DFT results

AlNi5P in P4/mmm | DFT (LDA) | atomic volume 10.8 Å³ per atom
HfMgSe3 in R-3, (0001)-oriented surface | r²SCAN+rVV10 | γ_surf 0.20 J/m^2
BaHgNa2Te2 in P-3m1 | r²SCAN+rVV10 | shear modulus of elasticity 16 GPa | Young's modulus (Y) 40 GPa
Al2CoGaO6 in R3 | DFT-r2SCAN | K0 252 GPa
Be27PoS26 in F-43m, (110)-oriented surface | DFT-r2SCAN | γ_surf 0.62 J/m^2
AuFe7 in P4/mmm | DFT-r2SCAN | crystallographic density Dx 9.68 g/cm^3 | energy relative to competing phases 31 meV/atom | energy of cohesion 4.48 eV/atom | N(EF) 0.63 per eV per atom
CrCuO4 in Pnma | r²SCAN+U+rVV10 | K0 65 GPa
SrCr2O4 in Pmmn | r²SCAN+U | E_form -2.66 eV/atom
CuZnTe2 in R3m | optB86b-vdW | net magnetization 0.00 μ_B/atom
N12Ni11PbZr36 in Pmm2 | DFT-r2SCAN | E_form -1.03 eV/atom
AlGa3Ni3 in Ia-3d, (110)-oriented surface | DFT-r2SCAN (remark: on the Ni3Ga2Al2 side of (110), next to Ni) | r2SCAN H2* dissociation barrier 0.10 eV | ETS(H2 dissociation, r²SCAN) -0.08 eV
Cs3Sb4Sn2Ta18W12 in C2/m | r²SCAN+rVV10 | net magnetization 0.00 μ_B/atom
CdV7F16 in Immm | r²SCAN+U | crystallographic density Dx 4.17 g/cm^3 | energy relative to competing phases 13 meV/atom
AuBaLaSi2Zn in P3m1 | DFT-r2SCAN | mean E_vac for a set of vacancies 1.64 eV
h-MgO in P63/mmc | DD-RSH-CAM | offset of the lowest direct gap above the band gap calculated with DD-RSH-CAM 0.00 eV
In4KTe8Tl3 in P422 | DFT-HSE06 | computed band gap including spin-orbit coupling 1.30 eV
thoreaulite (O6SnTa2) | r²SCAN, with faces that a learned potential relaxed and DFT didn't | 5 nm particle formation energy from slabs optimized with a machine learning potential rather than DFT -2.643 eV/atom
chalcopyrite AgGaSe2 | DFT-HSE06 | computed VBM–CBM gap 1.44 eV; vs measured: band gap = 1.83 eV (chalcopyrite, 300 K)
CdMnNi2Sn in P3m1 | DFT-r2SCAN | shear modulus of elasticity 50 GPa | Young's modulus (Y) 130 GPa
MnO4Ti in Cmmm, (100)-oriented surface, slab: large | the study of adsorption in HSE06+D4 (starting from r²SCAN's structures) | HSE06-D4 adsorption energy of OH 1.83 eV
C14 HfAl2 in P63/mmc, (11-20) surface | DFT-PBEsol | vacuum work function 4.30 eV
hexagonal BMg3N3 | r²SCAN+rVV10 | K0 110 GPa
As2Fe4O9 in P321 | r²SCAN+U | net magnetization 0.00 μ_B/atom
alpha-GaLiO2 | DD-r²SCANH with spin-orbit coupling | DD-r²SCANH direct–fundamental gap difference Eg,dir − Eg 0.20 eV